DFT results

[WC] AuInPd2 [P4/mmm, No. 123]: electronic DOS in a window of about ±0.2 eV centered on the Fermi energy = 0.304 states/eV per atom